Simulation summary

triclinic Ba1 Cr1 O7 P2 (P-1, #2), neutral barium self-interstitial, 44-atom supercell, referenced to the pure elements
functional: DFT-PBEsol
E_form: 2.73 eV

orthorhombic Co1 Ga3 Y4 (Pmm2, #25), neutral vacant gallium site (site 1 of 3), 32-atom supercell, referenced to the pure elements
functional: DFT-HSE06
remark: doubtful: it includes the strain energy of another functional's geometry
E_form: 1.86 eV

monoclinic As2 In5 Sb3 (Cm, #8), neutral interstitial oxygen atom, 30-atom supercell, referenced to the pure elements
functional: MACE-MPA-0 (machine-learned potential)
E_form: -1.07 eV

Ti2CdC MAX phase, neutral vacant cadmium site, 32-atom supercell, referenced to the pure elements
functional: DFT-r2SCAN
E_form: 1.89 eV

tetragonal Ba2 Ga1 Nb1 O6 (P4/mmm, #123), neutral vacant niobium site, 40-atom supercell, referenced to the pure elements
functional: DFT-PBEsol
E_form: 15.34 eV

rhombohedral Al1 As2 B4 P3 (R3m, #160), neutral aluminum on the boron site (site 4 of 4), 70-atom supercell, referenced to the pure elements
functional: DFT (LDA)
remark: doubtful: it includes the strain energy of another functional's geometry
E_form: -0.51 eV

orthorhombic As1 H1 Li2 Sr1 (Cmcm, #63), neutral vacant strontium site, 40-atom supercell, referenced to the pure elements
functional: DFT-PBEsol
E_form: 3.51 eV

orthorhombic N4 Ta2 Ti1 Zr1 (Pmm2, #25), neutral tantalum on the titanium site, 32-atom supercell, referenced to the pure elements
functional: r2SCAN+SOC
remark: doubtful: it includes the strain energy of another functional's geometry
E_form: 1.24 eV

tetragonal Mo1 Pd6 Zn1 (P4/mmm, #123), neutral vacant zinc site, 32-atom supercell, referenced to the pure elements
functional: SG4
remark: doubtful: it includes the strain energy of another functional's geometry
E_form: 2.67 eV

trigonal Nb1 Ta3 W8 (P3m1, #156), neutral vacant tungsten site (site 1 of 8), 36-atom supercell, referenced to the pure elements
functional: DFT-HSE06
remark: doubtful: it includes the strain energy of another functional's geometry
E_form: 4.60 eV

tetragonal Ir3 Ni1 Si2 (P-4m2, #115), neutral vacant nickel site, 24-atom supercell, referenced to the pure elements
functional: r2SCAN+rVV10
E_form: 1.76 eV

cubic Mn1 Rh1 Sn1 Ti1 (F-43m, #216), neutral vacant titanium site, 32-atom supercell, referenced to the pure elements
functional: MACE-MPA-0+D3(BJ) (machine-learned potential)
E_form: 2.66 eV

tetragonal Cu1 Ga4 In1 Se8 (P-42m, #111), neutral gallium self-interstitial, 28-atom supercell, referenced to the pure elements
functional: r2SCAN+D4
E_form: 2.39 eV

orthorhombic C1 Co2 Hf1 Si1 (Cmcm, #63), neutral vacant carbon site, 30-atom supercell, referenced to the pure elements
functional: DFT-PBEsol
E_form: 0.59 eV

Ba2CaAu3Sn4 (P-4m2), neutral Ba interstitial, 30-atom cell, from the pure elements
functional: DFT-HSE06
remark: doubtful: it includes the strain energy of another functional's geometry
E_form: 0.87 eV

Pb3Sn2S3Se2 (Cm), neutral Se vacancy (next to 6 Pb), 30-atom cell, from the pure elements
functional: DFT-r2SCAN
E_form: 2.17 eV